Computed values

1. MgSnSeTe (space group P6₃mc), cell parameters taken from CdSnSeTe: r2SCAN+rVV10 electron effective mass m* 0.37 m₀
2. Lu₂Cu₂SrPbTe₆ (space group Amm2): HSE06 calculated band gap Eg 1.37 eV
3. Fe₉Ge (space group C2/m), +0.8% strain applied along the [001] axis: PBEsol (remark: doubtful) DOS within ~0.2 eV of EF 0.814 states/eV per atom
4. HgSnAs₂ (space group Cm): r2SCAN DOS within ~0.2 eV of EF 0.195 states/eV per atom, ⟨vF⟩ 4.078 10⁵ m/s